DFT results

[r2SCAN] CoPt2 [Immm]: calculated energy gap = 0.00 eV
[r²SCAN+rVV10] SbI3Br2Cl6 [P-1]: size of the Br NMR quadrupolar coupling C_Q = 641 MHz, highest nuclear quadrupole resonance frequency of bromine = 321 MHz
[HSE06] V3Si2O5(OH)4 [P31m]: calculated energy gap = 1.82 eV
[r²SCAN+rVV10] La2NiBeI [P-6m2]: J_s = 0.009 T, DOS spin polarization at E_F = -6 %
[r2SCAN] Cs3Cr2O8H [C2/m]: E_hull = 3 meV per atom, crystal binding energy relative to isolated atoms = 4.43 eV atom⁻¹, mass density = 3.94 g/cm³
[r2SCAN] Sc3PdAl2 [P4/mmm]: avg. Bader charge (Sc) = 1.41 e, avg. Bader charge (Pd) = -1.77 e, avg. Bader charge (Al) = -1.23 e
[r2SCAN] Pd6GeSb2 [P-62m]: lightness (L*) = 82, CIE a* = 0.00, CIELAB b* = 8, C* value in CIELAB color space = 8
[r2SCAN] Au7Al [Fm-3m]: interband ε_2 at 3 eV = 9.6, interband ε_2 at 5 eV = 4.8
[r²SCAN+rVV10 shifted to the HSE06 gap] C24H24MnN6O8S2 [P-1]: zero-frequency electronic refractive index = 1.95, optical permittivity ε_opt = 3.82, optical constant n at 589 nm = 2.17, long-wavelength birefringence = 0.747, Δn at 589 nm = 1.186, absorption threshold for vertical transitions at α = 1 μm⁻¹ = 2.49 eV
[r2SCAN] Mn6GaAl [P4/mmm]: shear modulus = 55.5 GPa, Young's modulus E = 136 GPa, ν = 0.23, mass density = 6.24 g/cm³, bulk modulus = 82.6 GPa, elastic anisotropy index Aᵁ = 3.0
[r2SCAN] CaLa2Ir9 [R-3m]: Ca 3d projected DOS at the Fermi level (states/eV per Ca atom) = 0.22, La 5d projected DOS at the Fermi level (states/eV per La atom) = 0.21, La 4f projected DOS at the Fermi level (states/eV per La atom) = 0.048, Ir 5d projected DOS at the Fermi level (states/eV per Ir atom) = 0.83
[r2SCAN] HfZr3S6 [C2/m]: shear modulus = 52.0 GPa, Young's modulus E = 130 GPa, ν = 0.25, mass density = 5.27 g/cm³, bulk modulus = 86.1 GPa, elastic anisotropy index Aᵁ = 0.69
[r2SCAN] Nb2Ni3Ge [P63/mmc]: unscreened free-electron (Drude) plasma energy = 3.14 eV, minimum unscreened ħω_p over polarizations = 2.79 eV, position of the lowest plasmon resonance = 19.55 eV, −ε_1/ε_2 at 633 nm = 0.04, solar absorptance of an opaque sample = 39 %, luminous transmittance of a 10 nm thick film = 19 %
[r²SCAN+rVV10] K2Th2PuTe6 [C2/m]: potassium 3p occupation number per atom = 6.0, E_F-referenced center of mass of the occupied K 3p partial DOS = -15.29 eV, thorium 6d occupation number per atom = 2.4, thorium 5f occupation number per atom = 0.6, E_F-referenced center of mass of the occupied Th 5f partial DOS = -2.62 eV, plutonium 6d occupation number per atom = 1.8
[r²SCAN+U shifted to the HSE06 gap] LiMnCr2F8 [Cmm2]: absorption threshold for vertical transitions at α = 1 μm⁻¹ = 2.91 eV, calculated absorption onset relative to the band gap = 0.04 eV, absorption threshold for vertical transitions at α = 10 μm⁻¹ = 2.94 eV, α_dir(589 nm) = 0.00 per μm, ideal solar conversion efficiency of a 0.5 micron thick PV cell without phonon-assisted absorption = 3.3 %
[r2SCAN] Ca6Rh2Sn [Immm]: DOS at the Fermi level = 0.41 per eV per atom